Simulation summary

ordered In0.125Ga0.875P (Amm2), neutral vacant P site (site 3 of 4), pure-element reservoirs, 32-atom supercell; LDA (remark: doubtful: it includes the strain energy of another functional's geometry); defect formation energy: 3.54 eV
(1 1 0)-oriented lead hafnate surface (C2/m), 11.2 Å thick film; r²SCAN+rVV10 (remark: doubtful: it includes the strain energy of another functional's geometry); γ_surf: 0.81 J/m²
alpha-MoB2 (P6/mmm), Pd substituting for Mo, 6.25% Pd; r2SCAN; density of states N(E) averaged over approximately EF ± 0.4 eV: 0.428 states/eV per atom
FrK2NbO4 (I-42m); PBEsol (remark: without LO-TO splitting); highest phonon wavenumber at q = 0 (without LO–TO splitting): 797 cm⁻¹
Pd6Sn2P (P31m), neutral vacant Pd site (10-fold site), pure-element reservoirs, 27-atom supercell; N12 (remark: doubtful: it includes the strain energy of another functional's geometry); defect formation energy: 1.80 eV
MgY2Cd4 (C2/m); PBEsol; bulk modulus B0: 62 GPa
(1 0 0)-oriented iron platinum surface (C2/m), 17.3 Å thick film; r2SCAN; workfunction: 4.89 eV
Ti4CrCN4 (R3m), Hf substituting for Ti (site 2 of 4), sublattice concentration 1/16; r2SCAN; substitution energy: 0.37 eV
RhPdAs, film with its surfaces parallel to the (10-10) planes, film thickness ~11 Å, plane indexed on the ordered lattice; HSE06; density of states N(E) averaged over approximately EF ± 0.2 eV: 0.249 states/eV per atom
Sr2Au4InSi3 (P-4m2); LDA; density of states N(E) averaged over approximately EF ± 0.4 eV: 0.392 states/eV per atom
(1 0 0)-oriented ThCrS3 surface (Pnma), 7.1 Å thick film; PBEsol (remark: not the ground state); maximum spin magnetic moment on a single atom: 3.156 Bohr magnetons
Ag8Cu (P-1), (001) surface, 6.1 Å film; r2SCAN; density of states N(E) averaged over approximately EF ± 0.2 eV: 0.306 states/eV per atom
ordered ScIn0.5Ga0.5O3 (R-3); MACE-MPA-0+D3(BJ) (machine-learned potential); Debye temperature ΘD from the average sound velocity: 525.1 K
Ti2MnFeRh2Al2 (P-4m2), neutral vacant Mn site, calculated in a cell of 32 atoms; PBEsol+DMFT; highest long-lived on-site d-electron moment in the paramagnetic (PM) phase: 2.452 Bohr magnetons; largest instantaneous d-electron local moment: 2.834 Bohr magnetons
technetium trichloride (C2/m), two-dimensional (2D) nanosheet, 2-layer-thick film; PBEsol+DMFT; highest long-lived on-site d-electron moment in the paramagnetic (PM) phase: 0.770 Bohr magnetons; largest instantaneous d-electron local moment: 1.681 Bohr magnetons; effective mass enhancement: 1.923
In3Ga3SSe5 (Cm), sheet, 2 layers; LDA; computed band gap: 1.08 eV
ordered InP0.625As0.375 (Cm), Fe substituting for In (site 5 of 6), sublattice concentration 1/16; HSE06; computed highest occupied to lowest unoccupied eigenvalue gap: 0.000 eV; cell spin magnetic moment: 3 Bohr magnetons; maximum spin magnetic moment on a single atom: 3.345 Bohr magnetons
Rb2Zn3S4 (Ibam), neutral vacant Zn site (site 1 of 2), calculated in a cell of 36 atoms; TASK; cell spin magnetic moment: 2 Bohr magnetons; maximum spin magnetic moment on a single atom: 0.273 Bohr magnetons
(1 0 0)-oriented TlAuI6 surface (C2/m), 7.2 Å thick film; r2SCAN; electron affinity (EA): 5.24 eV
(0 1 0)-oriented CuHgO2 surface (C2/m), 7.5 Å thick film; HSE06; maximum spin magnetic moment on a single atom: 0.672 Bohr magnetons
Ir5Sn7 (I4mm), Bi substituting for Sn (site 1 of 3), sublattice concentration 1/21; LDA; density of states N(E) averaged over approximately EF ± 0.4 eV: 0.368 states/eV per atom
Sn5Te6 (C2/m), Se substituting for Te (site 1 of 2), sublattice concentration 1/18; LDA; density of states N(E) averaged over approximately EF ± 0.4 eV: 0.505 states/eV per atom
Co4GaSe8 (F-43m); PET-OMat-S (machine-learned potential); atomic volume: 20.2 Å³/atom
Mg2Ir2Si (C2/m), Au substituting for Ir, sublattice concentration 1/12; PBEsol; substitution energy: 1.09 eV